DFT results

the transition state of fluorine in-diffusion at the Si–Ti-terminated Ti5Si3(0001) surface (4.2 F/nm² (2/cell), weakest-bound adatom, surface ↔ subsurface (≤ 2.15 Å deep), most stable site of each, rest on the surface) was studied in rev-vdW-DF2 (remark: the saddle leads to a state with another adatom moved), where its maximal host-lattice displacement u_max produced jointly by all F atoms in the cell equals 0.56 Å and its lattice distortion energy of the host per cell, induced by all F atoms together equals 0.77 eV.
Within rev-vdW-DF2, the transition state for diffusion of O into the N-terminated ε-TaN(10-11) surface (9.5 O/nm² (8/cell), weakest-bound adatom, surface ↔ subsurface (≤ 2.15 Å deep), most stable site of each, rest on the surface) (remark: the layer reconstructs the surface, and other reconstructions may be lower; the highest saddle may be that of a move along the surface; the saddle leads to a state with a displaced host atom) is found to have a maximal host-lattice displacement u_max produced jointly by all O atoms in the cell of 1.61 Å and a lattice distortion energy of the host per cell, induced by all O atoms together of 14.70 eV.
Within rev-vdW-DF2, the F penetration TS at ZrSi2(021) (Si-terminated) (axes c < a < b, the most weakly bound atom of an adsorbed layer of 9.8 F atoms/nm² (6 per cell), with the others left on the surface, between its most stable site up to 2.58 Å deep and that 2.58 to 5.16 Å deep) (remark: the saddle leads to a state with another adatom moved) is found to have a maximal host-lattice displacement u_max produced jointly by all F atoms in the cell of 0.78 Å and a lattice distortion energy of the host per cell, induced by all F atoms together of 3.46 eV.
atomic F on the Al-terminated γ-TiAl(110) surface (indices of the four-atom cell, the most weakly bound atom of an adsorbed layer of 10.2 F atoms/nm² (7 per cell), with the others left on the surface, most stable site) was studied in rev-vdW-DF2, where its maximal host-lattice displacement u_max produced jointly by all F atoms in the cell equals 1.02 Å and its lattice distortion energy of the host per cell, induced by all F atoms together equals 1.90 eV.
subsurface F_i beneath Al/Co-terminated CoAl(110) (most favorable subsurface site in the 2.15–4.3 Å depth range for the most weakly adsorbed atom at a coverage of 4.4 F atoms per nm² (3 per supercell), the rest left on the surface) was studied in rev-vdW-DF2 (remark: metastable, as a structure with a displaced host atom lies over 1 eV lower), where its maximal host-lattice displacement u_max produced jointly by all F atoms in the cell equals 0.51 Å and its lattice distortion energy of the host per cell, induced by all F atoms together equals 2.38 eV.
Within rev-vdW-DF2, interstitial sulfur just below the molybdenum (111) surface (S coverage of 1.9 atoms/nm², most favorable site 2.15 to 4.3 Å beneath the surface) (remark: metastable, as a structure with a displaced host atom lies over 1 eV lower) is found to have a maximum host-atom displacement of 0.82 Å and an energy cost of distorting the host lattice of 3.71 eV.
subsurface interstitial H under the Ru(10-10) surface (the most weakly bound atom of an adsorbed layer of 14.4 H atoms/nm² (10 per cell), with the others left on the surface, most stable site 2.15 to 4.3 Å deep) was studied in rev-vdW-DF2, where its maximal host-lattice displacement u_max produced jointly by all H atoms in the cell equals 0.13 Å and its lattice distortion energy of the host per cell, induced by all H atoms together equals 0.30 eV.
atomic S on the Al/Ru-terminated RuAl(110) surface (1.3 S atoms/nm², most stable site) was studied in rev-vdW-DF2, where its maximum host-atom displacement equals 0.12 Å and its energy cost of distorting the host lattice equals 0.14 eV.